{"formula": "tetragonal La2NiP2", "sg": "I4/mmm", "case": "+1.5% isotropic strain within the (100) plane", "xc": "HSE", "DOS near E_F (about ±0.2 eV) [states/eV per atom]": 0.141, "energy difference ΔE with respect to the unstrained lattice [meV atom⁻¹]": 4.503, "average in-plane stress (tensile positive) [GPa]": 1.908}
{"formula": "monoclinic ZrWO4", "sg": "Pc", "xc": "PET-OMat-S (machine-learned potential)", "remark": "without LO-TO splitting", "top zone-centre optical mode [cm^-1]": 727}
{"formula": "monoclinic ordered Cd0.6Zn0.4S0.2Te0.8", "sg": "Cm", "case": "-1.2% isotropic strain within the (010) plane", "xc": "GGA-PBEsol", "computed minimum direct band gap [eV]": 0.815}
{"formula": "orthorhombic SrMgZn2H4F4", "sg": "Cmmm", "xc": "optB86b-vdW", "remark": "doubtful: it includes the strain energy of another functional's geometry", "alloy formation enthalpy from the Cmmm parent compounds SrMgZn2F8 and SrMgZn2H8 [meV atom⁻¹]": -27.94}
{"formula": "Zn4SSe2Te", "sg": "I-42m", "xc": "HISS", "computed minimum direct band gap [eV]": 2.830}
{"formula": "orthorhombic SnCd2Te3", "sg": "Ama2", "xc": "GGA-PBEsol", "computed band-gap energy [eV]": 0.00}
{"formula": "cubic AlLa", "sg": "Pm-3m", "case": "constrained to the MgLa lattice", "xc": "DFT-LDA", "DOS near E_F (about ±0.2 eV) [states/eV per atom]": 0.441, "mean Fermi velocity ⟨v_F⟩ [10⁵ m/s]": 4.363}
{"formula": "orthorhombic WMoIrCo", "sg": "Pmmm", "xc": "r²SCAN", "DOS near E_F (about ±0.2 eV) [states/eV per atom]": 0.502, "mean Fermi velocity ⟨v_F⟩ [10⁵ m/s]": 6.302}
{"formula": "monoclinic YS2", "sg": "C2/m", "xc": "r²SCAN", "average high-frequency dielectric constant": 6.216, "n_avg (long-wavelength limit, mean over directions)": 2.493}
{"formula": "Hf3MoSi2", "sg": "Cmmm", "xc": "HSE", "computed band-gap energy [eV]": 0.00}
{"formula": "cubic La3SnO", "sg": "Pm-3m", "case": "+0.8% isotropic strain within the (001) plane", "xc": "DFT-LDA", "remark": "without LO-TO splitting", "top zone-centre optical mode [cm^-1]": 383}
{"formula": "monoclinic SrO2", "sg": "C2/c", "case": "at a pressure of 7.5 GPa", "xc": "DD-RSH-CAM", "computed minimum direct band gap [eV]": 6.567}